Simulation summary

Crystal  Symmetry  System  Method  Result
NbAg₃  P4/nmm, no. 129  under uniaxial strain of -1.5% in the [001] direction  WC  average DOS within approximately ±0.2 eV of the Fermi level 0.457 states/eV per atom
SrPt₂Zn₃  P6/mmm, no. 191  -  r2SCAN meta-GGA  average DOS within approximately ±0.2 eV of the Fermi level 0.387 states/eV per atom
Fe₃CoPdNi  P4mm, no. 99  -  rMS-RPBEl  average DOS within approximately ±0.2 eV of the Fermi level 0.909 states/eV per atom; spin polarization near the Fermi level -72.05 %; largest atomic spin magnetic moment 3.024 μB
Ba₃GeAlSn₂  Imm2, no. 44  -  DFT (PBEsol)  average DOS within approximately ±0.2 eV of the Fermi level 0.507 states/eV per atom; Hill shear modulus 20.53 GPa; aggregate Young's modulus Y (VRH) 51.43 GPa; VRH Poisson's ratio 0.253; longitudinal wave speed c_L in a polycrystal 3.421 km/s; v_t (polycrystal) 1.969 km/s